{"compound": "ScNbGe", "space_group": "P4/nmm", "system": "(001) surface, 22.1 Å film", "method": "LDA", "density of states N(E) averaged over approximately EF ± 0.2 eV [states/eV per atom]": 0.944}
{"compound": "(100) orthorhombic TaTi surface", "space_group": "Cmmm", "system": "slab thickness = 9.3 Å", "method": "optPBE-vdW", "remark": "doubtful: the cells may differ in a second way, such as a distortion that only some of them made, so their differences needn't come from the stated change", "density of states N(E) averaged over approximately EF ± 0.2 eV [states/eV per atom]": 1.636}
{"compound": "TaNb2", "space_group": "Cmmm", "system": "(010) surface, 13.9 Å film", "method": "r2SCAN", "density of states N(E) averaged over approximately EF ± 0.2 eV [states/eV per atom]": 1.335}
{"compound": "Ru4FeGa5", "space_group": "P4/mmm", "method": "r2SCAN", "density of states N(E) averaged over approximately EF ± 0.2 eV [states/eV per atom]": 0.727, "spin polarization around the Fermi energy [%]": -21.70, "largest on-site spin moment [μB]": 2.219}
{"compound": "(100) orthorhombic SnPd5 surface", "space_group": "Cmmm", "system": "slab thickness = 8.0 Å", "method": "PBEsol", "density of states N(E) averaged over approximately EF ± 0.2 eV [states/eV per atom]": 0.826}
{"compound": "(100) tetragonal RhLaMgSi2 surface", "space_group": "I-4m2", "system": "slab thickness = 4.1 Å", "method": "HISS", "density of states N(E) averaged over approximately EF ± 0.2 eV [states/eV per atom]": 0.522}
{"compound": "(110) Heusler InPd2Dy surface", "system": "slab thickness = 4.7 Å", "method": "PBEsol", "remark": "doubtful", "density of states N(E) averaged over approximately EF ± 0.2 eV [states/eV per atom]": 2.061}
{"compound": "Hf2Al", "space_group": "I4/mcm", "system": "(100) surface, 13.5 Å film", "method": "HSE06", "density of states N(E) averaged over approximately EF ± 0.2 eV [states/eV per atom]": 0.594}
{"compound": "(101) tetragonal Pd4BaGe4 surface", "space_group": "I4/m", "system": "slab thickness = 8.3 Å", "method": "MS-PBEl", "density of states N(E) averaged over approximately EF ± 0.2 eV [states/eV per atom]": 0.390}
{"compound": "MgCo4Ge6", "space_group": "I-42m", "system": "(001) surface, 12.9 Å film", "method": "vdW-DF3-opt2", "density of states N(E) averaged over approximately EF ± 0.2 eV [states/eV per atom]": 0.413}
{"compound": "(110) tetragonal AlSc2Y surface", "space_group": "P4mm", "system": "slab thickness = 7.0 Å", "method": "BEEF-vdW", "density of states N(E) averaged over approximately EF ± 0.2 eV [states/eV per atom]": 1.590}
{"compound": "hexagonal GaRuMg2", "space_group": "P6_3/mmc", "method": "optB88-vdW", "density of states N(E) averaged over approximately EF ± 0.2 eV [states/eV per atom]": 0.511}
{"compound": "(001) tetragonal Al8Au surface", "space_group": "I4/mmm", "system": "slab thickness = 6.0 Å", "method": "MGGAC", "remark": "doubtful", "density of states N(E) averaged over approximately EF ± 0.2 eV [states/eV per atom]": 0.363}
{"compound": "ScAgCuIn", "space_group": "F-43m", "system": "(110) surface, 6.9 Å film", "method": "r2SCAN+D3(BJ)", "density of states N(E) averaged over approximately EF ± 0.2 eV [states/eV per atom]": 0.636}
{"compound": "(110) tetragonal W3GeSi5 surface", "space_group": "I4mm", "system": "slab thickness = 4.6 Å", "method": "PBEsol", "density of states N(E) averaged over approximately EF ± 0.2 eV [states/eV per atom]": 0.796}
{"compound": "V3SiC", "space_group": "Cmcm", "method": "HSE06", "density of states N(E) averaged over approximately EF ± 0.2 eV [states/eV per atom]": 0.448}